Simulation summary

r²SCAN+U predicts that monoclinic BaAgNiF6 (space group C2) has a conduction-band effective mass at 16° from the normal to the (001) plane of 38 m_0 and an electron effective mass m_e* along the b direction of 50 m_0.
DFT-r2SCAN predicts that Na2YRhO4 (space group P2/m) has an electron effective mass m_e* along the b direction of 0.97 m_0, a m_e* (2° from a*) of 1.1 m_0 and an electron effective mass along a direction 2° from [001] of 1.5 m_0.
r²SCAN+rVV10 gives monoclinic C6H8N2 (space group P2_1/c) an electron effective mass m_e* along the b direction of 1.2 m_0, a m_e* (2° from a*) of 3.0 m_0 and an electron effective mass along a direction 2° from [001] of 3.9 m_0.
r²SCAN+rVV10 gives monoclinic C13H23BrO (space group P2_1) an electron effective mass along [100] of 0.68 m_0 and an electron effective mass m_e* along the b direction of 33 m_0.
DFT-r2SCAN gives tetragonal Zr2TiPt4Sb4 (space group I-42m) an effective mass of electrons in the (001) plane of 0.29 m_0 and an effective electron mass in the c direction of 0.85 m_0.
r²SCAN+rVV10 gives tetragonal Cs2SnICl3 (space group I4mm) an effective mass of electrons in the (001) plane of 0.25 m_0 and an effective electron mass in the c direction of 4.0 m_0.
r²SCAN+rVV10 gives orthorhombic Cs2PdCrS4 (space group Fddd) an effective electron mass in the c direction of 4.5 m_0, an electron effective mass along [100] of 5.5 m_0 and an electron effective mass m_e* along the b direction of 6.5 m_0.
DFT-r2SCAN predicts that PbCd2NpO6 (space group R3) has an effective mass of electrons in the (001) plane of 5.1 m_0 and an effective electron mass in the c direction of 11 m_0.
DFT-r2SCAN predicts that DyMo2SbO9 (space group C2/c) has an electron effective mass m_e* at 10° to [10−1] of 2.0 m_0, an electron effective mass m_e* along the b direction of 3.3 m_0 and an electron effective mass m_e* at 3° to [101] of 3.4 m_0.
r²SCAN+rVV10 predicts that orthorhombic NiMn2Te2 (space group Ibam) has an effective electron mass in the c direction of 0.91 m_0, an electron effective mass m_e* along the b direction of 1.9 m_0 and an electron effective mass along [100] of 12 m_0.
DFT-r2SCAN predicts that tetragonal AcAgHg2F8 (space group I-4m2) has an effective mass of electrons in the (001) plane of 0.50 m_0 and an effective electron mass in the c direction of 0.47 m_0.
r²SCAN+rVV10 gives rhombohedral Tb7MnI12 (space group R-3) an effective mass of electrons in the (001) plane of 5.2 m_0 and an effective electron mass in the c direction of 2.5 m_0.
DFT-r2SCAN predicts that SrAc2HfO6 (space group R3) has an effective mass of electrons in the (001) plane of 0.47 m_0 and an effective electron mass in the c direction of 0.33 m_0.
DFT-r2SCAN gives orthorhombic KLiWO4·H2O (space group Pbca) an electron effective mass m_e* along the b direction of 6.6 m_0, an effective electron mass in the c direction of 11 m_0 and an electron effective mass along [100] of 14 m_0.
DFT-r2SCAN gives K2Ag(CO3)2 (space group C2/m) an electron effective mass m_e* along the b direction of 0.21 m_0.
DFT-r2SCAN gives LaSiP3 (space group Pna21) an electron effective mass along [100] of 0.40 m_0, an effective electron mass in the c direction of 0.77 m_0 and an electron effective mass m_e* along the b direction of 6.7 m_0.
r²SCAN+U predicts that orthorhombic La3FeO6 (space group Cmc2_1) has an electron effective mass along [100] of 6.7 m_0, an electron effective mass m_e* along the b direction of 9.0 m_0 and an effective electron mass in the c direction of 11 m_0.
DFT-r2SCAN predicts that monoclinic ZnAl2(SeO3)4 (space group Pc) has an electron effective mass m_e* at 11° to [101] of 1.4 m_0, an electron effective mass m_e* along the b direction of 6.5 m_0 and an electron effective mass m_e* at 12° to [10−1] of 16 m_0.
r²SCAN+rVV10 predicts that KTl2UCl8 (space group P2/m) has an electron effective mass m_e* at 8° to [10−1] of 13 m_0 and a m_e* (23° from a*) of 15 m_0.
r²SCAN+rVV10 gives monoclinic C7H7ClN2O3 (space group C2/c) an electron effective mass m_e* along the b direction of 3.7 m_0, an electron effective mass along a direction 5° from [001] of 7.3 m_0 and a m_e* (5° from a*) of 32 m_0.
DFT-r2SCAN gives KSmP2S6 (space group P21) an electron effective mass along [100] of 1.5 m_0, an electron effective mass m_e* along the b direction of 1.7 m_0 and an electron effective mass perpendicular to the ab plane of 35 m_0.
DFT-r2SCAN gives orthorhombic KLiGeO3 (space group Cmcm) an effective electron mass in the c direction of 0.37 m_0, an electron effective mass along [100] of 0.57 m_0 and an electron effective mass m_e* along the b direction of 0.64 m_0.
DFT-r2SCAN predicts that rhombohedral Ag2TiI6O18 (space group R-3) has an effective mass of electrons in the (001) plane of 1.9 m_0 and an effective electron mass in the c direction of 4.0 m_0.
r²SCAN+U+rVV10 predicts that tetragonal CuFeI4 (space group I-4) has an effective mass of electrons in the (001) plane of 3.6 m_0 and an effective electron mass in the c direction of 13 m_0.